{"compound": "amorphous Al2O3 on amorphous InGaZn4O7", "system": "O atom (bonded to 1 H at 0.97 Å and 3 Al at 1.91 to 1.98 Å; bonded to the added H; 1.8 Å into the amorphous Al2O3 from the interface) at interstitial H (charge +1; 1.1 Å into the amorphous Al2O3 from the interface) in a stack", "method": "HSE06 ΔSCF", "remark": "atoms' shifts narrowly missed their lab check; one small model of the interface; includes this model's interface dipole", "core-level O 1s binding-energy shift (relative to the mean line inside the amorphous InGaZn4O7 without the defect) [eV]": 2.61}
{"compound": "aqueous half-reaction [RuF6]²⁻ + e⁻ ⇌ [RuF6]³⁻", "method": "ωB97M-V/C-PCM//B3LYP-D4 with no outer waters and a literature proton hydration energy", "remark": "the same calculation in ωB97M-V/SMD missed its lab check", "standard reduction potential vs SHE [V]": -0.24}
{"compound": "Ta2N", "space_group": "P-31m", "system": "Ru-on-Ta substitution (Ru_Ta), rich limits from the elemental reference phases or the onset of spontaneous vacancy formation, neglecting secondary compound phases", "method": "RPBE on r2SCAN geometries", "remark": "not checked against measurements", "solution energy (Ta-rich, Ru from bulk Ru) [eV]": 2.07, "solution energy (N-rich, Ru from bulk Ru) [eV]": 0.90}
{"compound": "Ge–Si bond cleavage in Ge(SiH3)2(OH)-SiH3 (a cluster model of SiGe) by HF in aqueous solution", "system": "3 more waters included explicitly, 1 mol dm⁻³ etchant, proceeds directly with no adduct", "method": "B3LYP-D4/C-PCM", "remark": "this method missed its lab check; ωB97M-V's barriers for Ge and SiGe are far above those from measured etch rates", "Gibbs energy rise at 25 °C (between the two points that set ωB97M-V's barrier) [kJ/mol]": 163.6}
{"compound": "polar orthorhombic (Pca21) ZrO2 with Ge on 6.25% of the cation sites", "system": "on a (001) polar-phase template at 0% epitaxial strain, in its own energetically favored orientation, one Zr30Ge2O64 quasirandom configuration", "method": "r2SCAN+rVV10", "remark": "not checked against measurements", "energy relative to the polar Pca21 film [meV per formula unit]": 0.0}
{"compound": "single Bi atom on free-standing graphene with a C monovacancy", "method": "RPBE on r2SCAN+rVV10 geometries", "remark": "the same calculation in r2SCAN+rVV10 missed its lab check", "binding energy (at its deepest site, against the free atom, positive if bound) [eV]": 3.51, "energy relative to the free atom (at the transition state for passing through) [eV]": 3.72, "energy relative to an adatom on the pristine sheet (at its deepest site) [eV]": -3.63, "energy relative to an adatom on the pristine sheet (at the transition state for passing through) [eV]": 3.60}
{"compound": "InSb", "space_group": "F-43m", "system": "Te_Sb at the (111) intrinsic stacking fault, defect charge of +1", "method": "HSE06 on r2SCAN geometries (VASP)", "remark": "not checked against measurements; uncertain by about 0.005 eV from the potential step across the fault", "segregation energy (on the site nearest the fault plane, negative if bound, from the side of the polar fault on which the guest's energy is lower) [eV]": -0.020}
{"compound": "ZnInGaO4", "space_group": "R3m", "system": "oxygen vacancies, defects of charge +2 on oxygen sites surrounded by 3 Ga and 1 Zn, ordered structural model, phonon scattering by carriers ignored, mean over crystal directions", "method": "HSE06 (partly with r2SCAN force constants) + T-matrix and Boltzmann transport", "remark": "the same calculation in r2SCAN missed its lab check on dopants that give free carriers; the defect's scattering is probably a little low; the change in the bonds probably reaches beyond the atoms calculated; the real, disordered material conducts heat much less well; a lower structure may have been missed; this charge state may not be the stable one", "lattice thermal conductivity at 300 K (1e17 defects/cm³) [W/(m K)]": 25.4, "lattice thermal conductivity at 300 K (1e18 defects/cm³) [W/(m K)]": 25.3, "lattice thermal conductivity at 300 K (1e19 defects/cm³) [W/(m K)]": 24.7, "lattice thermal conductivity at 300 K (1e20 defects/cm³) [W/(m K)]": 20.5, "lattice thermal conductivity at 300 K (1e21 defects/cm³) [W/(m K)]": 11.3}
{"compound": "gaseous HfCl3(O2CH)", "system": "name: trichloro(formato)hafnium", "method": "B2GP-PLYP-D3(BJ)//ωB97X-D3(BJ)", "remark": "not checked against measurements", "vertical ionization energy [eV]": 11.53, "adiabatic ionization energy [eV]": 10.60, "vertical electron affinity [eV]": 0.46, "adiabatic electron affinity [eV]": 0.95, "anion vertical detachment energy [eV]": 2.46}
{"compound": "the gas-phase dissociation RhS2⁺ (rearranged) → RhS + S⁺", "method": "ωB97M-V//ωB97X-D3(BJ)", "remark": "not checked against measurements; unsure, as CCSD(T) disagrees; a ground state's spin is unsure", "dissociation energy at 0 K [eV]": 6.57}
{"compound": "WF6 adsorbed on bare AlN(10-10)", "system": "coverage 1.08 per nm², intact", "method": "HSE06-D3//r2SCAN+rVV10", "remark": "not checked against measurements; partly dissociated, with a bond stretched by over 18%; at best metastable, as a reacted form is lower in r2SCAN+rVV10", "adsorption energy (negative if bound) [eV]": -4.01}
{"compound": "Si0.5Ge0.5(100)-(2×1), with one H on each dimer atom", "system": "etch step F2(g) → F (on the site's neighbour Ge) + F (on the site's neighbour Ge), with the surface's Ge-Ge parted (the first reaction of F2 near the Si-Ge back bond of (*Ge)(*GeH)(*Si)SiH), at a site with one Si that starts bonded to H at 1.49, Si at 2.36, Ge at 2.40 and Ge at 2.45 Å, 1.22 nm² cell", "method": "r2SCAN+rVV10", "remark": "one random arrangement of the alloy", "change in the cell's outward dipole (with the products adsorbed, from the surface before the step) [e Å]": -0.38}
{"compound": "beta-Ga2O3", "space_group": "C2/m", "system": "interstitial Ga, charge +2, spin 1/2, about Cs symmetry, nucleus: O with 3 Ga at 1.85 to 1.98 Å, 2.94 Å from the atom with the most spin, mean of 2 alike", "method": "HSE06 hybrid DFT", "remark": "this charge is never the stable one", "isotropic ¹⁷O hyperfine coupling a [MHz]": -88.4, "axial ¹⁷O hyperfine coupling b (A∥ = a + 2b) [MHz]": -13.2, "quadrupole coupling eQVzz/h of ¹⁷O [MHz]": 5.90, "field-gradient asymmetry η": 0.29, "net spin on the atom (in its Voronoi cell) [electrons]": 0.086, "net s spin on the atom (in its PAW sphere) [electrons]": 0.010}
{"compound": "amorphous Ta2O5 with 4.7×10¹⁴ OH/cm²", "system": "trichloro(cyclopentadienyl)hafnium adsorbed, 1.27 nm² of surface per supercell", "method": "transition-state theory on ωB97M-V//r2SCAN+rVV10", "remark": "not checked against measurements; includes a surface proton's move; one patch of a glass that a learned potential made; the slab has a lower form", "Arrhenius activation energy of molecular desorption (250 °C) [eV]": 1.95, "log10 of the rate constant of molecular desorption in s⁻¹ (150 °C)": -4.4, "log10 of the rate constant of molecular desorption in s⁻¹ (250 °C)": 0.1, "log10 of the rate constant of molecular desorption in s⁻¹ (350 °C)": 3.1, "log10 of the rate constant of molecular desorption in s⁻¹ (450 °C)": 5.2}
{"compound": "densified SiO2 glass", "system": "one NH3 molecule, diffusion bottleneck of a single cell, in an Si8O8 ring, centered 1.9 Å from the closest atom of the guest-free glass, closest contact d(H–O) = 1.99 Å", "method": "r2SCAN on r2SCAN+rVV10 geometries", "remark": "not checked against measurements; the glass is a bond-switching model", "barrier to permeation (highest point of the easiest path through the glass, relative to the free gas) [eV]": 1.07, "barrier to diffusion (highest point of the easiest path through the glass, relative to the lowest site) [eV]": 1.41}
{"compound": "reaction WF2Cl(g) → WFCl(g) + F(g)", "method": "ωB97M-V//ωB97X-D3(BJ)", "remark": "not checked against measurements; a ground state's spin is unsure", "bond dissociation energy at 0 K [eV]": 5.36}